(111)-oriented Pt3O4 surface in #223, slab thickness = 6.4 Å by PBEsol -> γ_surf 1.64 J/m^2
(010)-oriented Pd2YbSi surface in #62, slab thickness = 3.4 Å by optPBE-vdW (remark: doubtful: it includes the strain energy of another functional's geometry) -> γ_surf 1.51 J/m^2
(110)-oriented AuPd2Ca3 surface in #123, slab thickness = 9.9 Å by r²SCAN+SOC (remark: doubtful: it includes the strain energy of another functional's geometry) -> γ_surf 0.74 J/m^2
(110)-oriented Cu2Au surface in #139, slab thickness = 10.8 Å by MACE-MPA-0 (machine-learned potential) -> γ_surf 0.94 J/m^2
(11-20)-oriented Ga2Fe3 surface in #166, slab thickness = 4.0 Å by PET-OMat-S (machine-learned potential) -> γ_surf 1.48 J/m^2
VGe2O6 in C2/c, (001) surface, 7.8 Å film by PBEsol -> γ_surf 1.28 J/m^2
(101)-oriented RhCr8 surface in #139, slab thickness = 5.4 Å by HSE06 (remark: doubtful: it includes the strain energy of another functional's geometry) -> γ_surf 3.35 J/m^2
(11-20)-oriented SnPbTe2 surface in #166, slab thickness = 9.0 Å by HSE06 (remark: doubtful: it includes the strain energy of another functional's geometry) -> γ_surf 0.21 J/m^2
Cs2SiH2F4 in C2/m, (010) surface, 8.8 Å film by optB88-vdW -> γ_surf 0.59 J/m^2
(001)-oriented Nb2Ti5 surface in #15, slab thickness = 8.0 Å by HSE06 (remark: doubtful: it includes the strain energy of another functional's geometry) -> γ_surf 2.28 J/m^2
(001)-oriented InAu5Pd6 surface in #71, slab thickness = 6.2 Å by r2SCAN -> γ_surf 1.34 J/m^2
(110)-oriented Ni3Pt4Fe2 surface in #12, slab thickness = 10.2 Å by PET-OMat-S (machine-learned potential) -> γ_surf 2.17 J/m^2
(100)-oriented K2CN2 surface in #12, slab thickness = 10.9 Å by r²SCAN+D3(BJ) -> γ_surf 0.65 J/m^2
(100)-oriented InPd3 surface in #59, slab thickness = 4.6 Å by r2SCAN -> γ_surf 1.31 J/m^2
(001)-oriented CuMg2As2O8 surface in #2, slab thickness = 18.6 Å by HSE06 -> γ_surf 0.43 J/m^2
(110)-oriented AuRhMg2 surface in #123, slab thickness = 6.9 Å by r²SCAN+D3(BJ)-ATM -> γ_surf 1.50 J/m^2
(110)-oriented Al2NiNb surface in #123, slab thickness = 10.1 Å by BLYP (remark: doubtful: it includes the strain energy of another functional's geometry) -> γ_surf 1.14 J/m^2
Ir4Ni5 in I4/mmm, (110) surface, 22.0 Å film by vdW-DF2 (remark: doubtful: it includes the strain energy of another functional's geometry) -> γ_surf 2.09 J/m^2
Au3AgZn4 in R-3m, (11-20) surface, 6.6 Å film by MACE-MPA-0 (machine-learned potential) -> γ_surf 0.65 J/m^2
(100)-oriented In3Y4Mg surface in #139, slab thickness = 7.9 Å by PET-MAD-S 1.6 (machine-learned potential) -> γ_surf 1.00 J/m^2
(100)-oriented perovskite HfSrS3 surface in #62, slab thickness = 7.0 Å by vdW-DF3-opt1 (remark: doubtful: it includes the strain energy of another functional's geometry) -> γ_surf 0.75 J/m^2
(100)-oriented FeMnCaGe2 surface in #119, slab thickness = 5.8 Å by PBEsol -> γ_surf 1.58 J/m^2
(110)-oriented MoW2ZrN2 surface in #99, slab thickness = 8.5 Å by rev-vdW-DF2 (remark: doubtful: it includes the strain energy of another functional's geometry) -> γ_surf 2.14 J/m^2
(110)-oriented AlIr2Ta2Sb surface in #122, slab thickness = 4.3 Å by HSEsol (remark: doubtful: it includes the strain energy of another functional's geometry) -> γ_surf 2.47 J/m^2